DFT results

Si0.5Ge0.5(100)-2×1:H (one per dimer atom) after H→Cl exchange at 6.5 per nm², recoil ejection of GeCl from the surface, kick along the outward normal to the group GeCl as a whole, which has 3 Ge-Si bonds to the surface and whose Ge lies 2.09 Å below the highest atom, 1.22 nm² cell at 0 K by r2SCAN+rVV10 on r2SCAN geometries (remark: not checked against measurements) => frozen-atom removal energy (to take neutral GeCl far away with every atom frozen) 5.71 eV
initially adsorbate-free Cu(111) slab with I added at an areal density of 1.5 nm⁻², recoil ejection of I from the surface, kick along the outward normal to the I atom, which has 3 I-Cu bonds to the surface and is outermost, 0.66 nm² cell at 0 K by PBEsol on r2SCAN geometries (remark: the same calculation in r2SCAN missed its lab check on differences between elements' cohesive energies) => frozen-atom removal energy (to take neutral I far away with every atom frozen) 3.12 eV
AlN(0001), with NH2 on three in four of the top Al atoms and NH3 on the rest, then modified (NH2 replaced by F: 1.0 per nm²), recoil ejection of F from the surface, kick along the outward normal to the F atom, which has 1 F-Al bond to the surface and lies 0.80 Å below the highest atom, 1.00 nm² cell at 0 K by DFT (r2SCAN) (remark: not checked against measurements) => frozen-atom removal energy (to take neutral F far away with every atom frozen) 7.39 eV
rearranged form of amorphous HfO2 with F, recoil ejection of HfF from the surface, kick along the outward normal to the group HfF as a whole with ligands that it shared with its neighbours, which has 4 Hf-O, 2 Hf-F and 1 F-Hf bonds to the surface and whose Hf lies 3.49 Å below the highest atom, 1.19 nm² cell at 0 K by r2SCAN+rVV10 on r2SCAN geometries (remark: not checked against measurements; a learned potential made the glass) => frozen-atom removal energy (to take neutral HfF far away with every atom frozen) 22.13 eV
Si(111), with one Cl on each top Si atom, then modified (Cl replaced by F: 0.9 per nm²), recoil ejection of F from the surface, kick along the outward normal to the F atom, which has 1 F-Si bond to the surface and lies 0.46 Å below the highest atom, 1.15 nm² cell at 0 K by PBEsol on r2SCAN geometries (remark: the same calculation in r2SCAN missed its lab check on differences between elements' cohesive energies) => frozen-atom removal energy (to take neutral F far away with every atom frozen) 6.09 eV
a-InGaZnO4 dosed with 1.7 HF per nm², starting from the bare surface, recoil ejection of F from the surface, kick along the outward normal to the F atom, which has 1 F-Ga bond to the surface and lies 0.36 Å below the highest atom, 1.16 nm² cell at 0 K by HSE06 on r2SCAN geometries (remark: not checked against measurements; a learned potential made the glass) => frozen-atom removal energy (to take neutral F far away with every atom frozen) 5.59 eV
(101) α-cristobalite SiO2 with an OCH3 density of 4.9 nm⁻², recoil ejection of SiO(CH3) from the surface, kick along the outward normal to the group SiO(CH3) as a whole, which has 3 Si-O bonds to the surface and whose Si lies 3.33 Å below the highest atom, 1.63 nm² cell at 0 K by HSE06 on r2SCAN geometries (remark: not checked against measurements) => frozen-atom removal energy (to take neutral SiO(CH3) far away with every atom frozen) 15.81 eV
(001) surface of monoclinic ZrO2, bare and reconstructed, recoil ejection of Zr from the surface, kick along the outward normal to the Zr atom, which has 5 Zr-O bonds to the surface and lies 0.92 Å below the highest atom, 1.07 nm² cell at 0 K by RPBE on r2SCAN geometries (remark: not checked against measurements; the free atom's calculated spin isn't the real one's) => frozen-atom removal energy (to take neutral Zr far away with every atom frozen) 20.68 eV
initially bare α-Al2O3(0001), then modified (O replaced by 2 Cl: 5.1 per nm²), recoil ejection of AlCl from the surface, kick along the outward normal to the group fragment of 1 Al and 1 Cl as a whole with ligands that it shared with its neighbours, which has 2 Al-O, 2 Al-Cl and 1 Cl-Al bonds to the surface and whose Al lies 4.32 Å below the highest atom, 1.37 nm² cell at 0 K by r2SCAN+rVV10 on r2SCAN geometries (remark: not checked against measurements) => frozen-atom removal energy (to take neutral fragment of 1 Al and 1 Cl far away with every atom frozen) 10.92 eV
single-layer MoS2 loaded with 2.9 nm⁻² of added Cl, recoil ejection of Cl from the surface, kick along the outward normal to the Cl atom, which has 2 Cl-Mo bonds to the surface and lies 4.29 Å below the highest atom, 1.40 nm² cell at 0 K by HSE06 on r2SCAN geometries (remark: not checked against measurements) => frozen-atom removal energy (to take neutral Cl far away with every atom frozen) 3.32 eV
initially adsorbate-free Al(110) slab with O added at an areal density of 6.7 nm⁻², recoil ejection of Al from the surface, kick along the outward normal to the Al atom, which has 7 Al-Al and 4 Al-O bonds to the surface and lies 1.75 Å below the highest atom, 0.90 nm² cell at 0 K by r2SCAN+rVV10 on r2SCAN geometries (remark: the same calculation in r2SCAN missed its lab check on differences between elements' cohesive energies) => frozen-atom removal energy (to take neutral Al far away with every atom frozen) 9.20 eV
TiN(100), initially bare, with N swapped for 3 Cl at 2.8 nm⁻², recoil ejection of TiCl2 from the surface, kick along the outward normal to the group TiCl2 as a whole with ligands that it shared with its neighbours, which has 3 Ti-N and 5 Cl-Ti bonds to the surface and whose Ti lies 2.69 Å below the highest atom, 0.71 nm² cell at 0 K by DFT (r2SCAN) (remark: not checked against measurements) => frozen-atom removal energy (to take neutral TiCl2 far away with every atom frozen) 9.08 eV